Simulation summary

Formula; Symmetry; Functional; Result
Sc4Mo2In3C3; C2/c; r²SCAN; "occupation n_5p per In atom 2.3; barycentre of the filled part of the In 5p band referenced to the Fermi energy -2.61 eV; occupation n_2p per C atom 3.3; barycentre of the filled part of the C 2p band referenced to the Fermi energy -3.52 eV"
Mg₁₅ZnO₁₆; #123; r²SCAN; "occupation n_3d per Zn atom 9.9; zinc 3d band centre (filled states only, valence band top at zero) -4.25 eV; occupation n_2p per O atom 5.5; oxygen 2p band centre (filled states only, valence band top at zero) -2.11 eV"
Cs₃Mn₂Br₈; #166; r²SCAN+U+rVV10; "occupation n_5p per Cs atom 6.0; barycentre of the filled part of the Cs 5p band referenced to the Fermi energy -6.98 eV; occupation n_3d per Mn atom 5.2; barycentre of the filled part of the Mn 3d band referenced to the Fermi energy -3.18 eV; occupation n_4p per Br atom 5.6; barycentre of the filled part of the Br 4p band referenced to the Fermi energy -1.63 eV"
RbK₃In₂Cl₆; #12; r²SCAN+rVV10; "occupation n_4p per Rb atom 6.0; rubidium 4p band centre (filled states only, valence band top at zero) -9.68 eV; occupation n_3p per K atom 6.0; potassium 3p band centre (filled states only, valence band top at zero) -12.36 eV; occupation n_5s per In atom 1.9; indium 5s band centre (filled states only, valence band top at zero) -1.91 eV"